Computed values

Q: What does harmonic transition-state theory on RPBE//rev-vdW-DF2 give for the ALD surface step NH₃* + F* → NH₂* + HF* on Ru(0001) with 11.8 nm⁻² of preadsorbed F (surface cell area 1.02 nm²) (remark: an adsorbed state may be short-lived)?
A: The log10 of the site-normalized backward rate constant in s⁻¹ at unit coverages, 300 °C is 6.8.

Task: estimate the harmonic transition-state theory on RPBE//rev-vdW-DF2 result for the elementary step Si₃H₈(ads) → SiH₃SiH₂SiH₂(ads) + H(ads) on PF₃-precovered (2.9 nm⁻²) δ-Ni₂Si(100) with Ni termination, indexed in the b < a < c setting (surface cell area 1.05 nm²) (remark: the layer rearranges into a higher form than its reference, and a lower one may exist; an adsorbate has partly split).
Answer: log10 of the site-normalized backward rate constant in s⁻¹ at unit coverages, 300 °C 11.0

Q: What does harmonic transition-state theory on RPBE//rev-vdW-DF2 give for the reaction WOI3* → WI3* + O* on W(110) (remark: a bond is so stretched that an adsorbate may be little more than its pieces; further bonds break past the saddle)?
A: The log10 of the site-normalized backward rate constant in s⁻¹ at unit coverages, 300 °C is 1.2.

Q: What does harmonic transition-state theory on rev-vdW-DF2 give for the reaction of adsorbed MoBr₄ with adsorbed SiI₃ to adsorbed MoBr₃ and adsorbed SiBrI₃ on Si-terminated hexagonal MoSi₂(10-11) (remark: this method missed its lab check on barriers; the surface itself rearranges; close to its periodic image, so may depend on the cell's size; the path's real top is probably higher; only an estimate, as no saddle converged; further bonds break past the saddle)?
A: The log10 of the site-normalized backward rate constant in s⁻¹ at unit coverages, 300 °C is 12.1.

Q: What does harmonic transition-state theory on rev-vdW-DF2 give for SiCl₃(ads) → SiCl₂(ads) + Cl(ads) over Si-precovered (14.4 per nm²) Ru/Si-terminated RuSi(110) of the CsCl type (surface cell area 0.97 nm²) (remark: this method missed its lab check on clean surfaces' barriers; the surface itself rearranges)?
A: The log10 of the site-normalized backward rate constant in s⁻¹ at unit coverages, 300 °C is 7.0.

Q: What does harmonic transition-state theory on optB88-vdW//rev-vdW-DF2 give for SiH₃Cl* → SiH₂Cl* + H* on W-precovered, Si-terminated tetragonal WSi₂(112) (18.5 W/nm²) (surface cell area 1.24 nm²) (remark: the same calculation in rev-vdW-DF2 missed its lab check on clean surfaces' barriers; an adsorbed state may be short-lived; the surface itself rearranges; the layer rearranges into a higher form than its reference, and a lower one may exist; the layer is metastable; only an estimate, as no saddle converged; may be too fast, as any rise to the separated fragments isn't counted; a reactant or product has no intact minimum)?
A: The log10 of the site-normalized backward rate constant in s⁻¹ at unit coverages, 300 °C is 1.9.

Q: What does harmonic transition-state theory on r2SCAN+rVV10//rev-vdW-DF2 give for Cl elimination from adsorbed SiH₃Cl to adsorbed SiH₃ on Si-terminated Mo₃Si(110) already carrying 8.9 Cl/nm² (surface cell area 1.35 nm²) (remark: the same calculation in rev-vdW-DF2 missed its lab check on clean surfaces' barriers; the layer rearranges into a higher form than its reference, and a lower one may exist; the saddle has no imaginary mode on a rigid slab; DFT didn't follow the whole path)?
A: The log10 of the site-normalized backward rate constant in s⁻¹ at unit coverages, 300 °C is 3.3.

Q: What does harmonic transition-state theory on rev-vdW-DF2 give for the surface step CpIr(cod)* → CpIr(cyclo[CH₂CH₂CHCHCH₂CHCHCH])* + H* on the Ir(100) surface (cod: 1,5-cyclooctadiene) (remark: this method missed its lab check on barriers; an adsorbate's ring lies on the surface, and has nearly left its metal)?
A: The log10 of the site-normalized backward rate constant in s⁻¹ at unit coverages, 300 °C is -21.8.

Q: What does harmonic transition-state theory on optB88-vdW//rev-vdW-DF2 give for the surface reaction Mo((CH₃)₃CN)2(N(CH₃)₂)2* -> Mo((CH₃)₃CN)2(CH₃NCH₂)(N(CH₃)₂)* + H* on CN/Mo(110) at 4.6 CN per nm² (surface cell area 1.75 nm²) (remark: the same calculation in rev-vdW-DF2 missed its lab check on clean surfaces' barriers; the layer rearranges into a higher form than its reference, and a lower one may exist; the surface itself rearranges)?
A: The log10 of the site-normalized backward rate constant in s⁻¹ at unit coverages, 300 °C is 2.9.

Q: What does harmonic transition-state theory on optB88-vdW//rev-vdW-DF2 give for the reaction Rh(chd)* + O* → Rh(cyclo[CH₂CHCHCHCHCH])* + OH* on Rh(211) (chd: 1,3-cyclohexadiene) (remark: the same calculation in rev-vdW-DF2 missed its lab check on barriers; an adsorbate's ring lies on the surface, and has nearly left its metal)?
A: The log10 of the site-normalized backward rate constant in s⁻¹ at unit coverages, 300 °C is -0.9.

Task: estimate the harmonic transition-state theory on RPBE//rev-vdW-DF2 result for scission of surface-bound Co(CO)₂(NO) into surface-bound Co(CO)₂ and NO on the Al/Co termination of CoAl(110) (remark: a ligand is bound by another atom than usual).
Answer: log10 of the site-normalized backward rate constant in s⁻¹ at unit coverages, 300 °C 4.9

Q: What does harmonic transition-state theory on optB88-vdW//rev-vdW-DF2 give for the reaction Si3H8* → SiH3SiH2* + SiH3* on Co/Si-terminated CoSi(100) precovered with 0.6 iPr-dad per nm² (1.56 nm² cell, iPr-dad: 1,4-diisopropyl-1,4-diazabutadiene) (remark: the same calculation in rev-vdW-DF2 missed its lab check on clean surfaces' barriers)?
A: The log10 of the site-normalized backward rate constant in s⁻¹ at unit coverages, 300 °C is 5.7 and the log₁₀ of the reaction probability per gas-surface collision at 300 °C, without blocking by the layer is 0.0.